Al2Be2MgNi in Pm, #6, at a pressure of 12 GPa by PET-MAD-S 1.6 (machine-learned potential) -> volume 11.8 Å³ per atom
CuInO2 in R3m, #160 by DFT (PBEsol) -> density of states within about 0.2 eV of the Fermi level 0.396 states/eV per atom, mean Fermi velocity 1.854 10⁵ m/s
Cu2GeSiSr2 in Pmm2, #25, (001) in-plane biaxial strain of +1% by DFT (PBEsol) -> volume 22.7 Å³ per atom
Sn2Ge2Se3Te in Pm, +0.8% uniaxial strain along [010] by GLLB-SC -> hole mass (harmonic mean over directions) 0.271 m_e
IrNiSi4Ti2 in Pm, #6 by PET-OMat-S (machine-learned potential) -> shear modulus (Hill average) 50.24 GPa, Young's modulus (Hill average) 136.1 GPa
ordered Hf0.5Zr0.5O2 in P21, #4 by DFT (PBEsol) -> formation energy -3.61 eV per atom
Ga2Pt2Y in I4/mmm, #139, -4.5% equibiaxial strain in (110), other strain components zero by optB88-vdW -> density of states within about 0.2 eV of the Fermi level 0.509 states/eV per atom
ordered CdSe0.5Te0.5 in P3m1, #156 by DFT (PBE) -> volume 33.1 Å³ per atom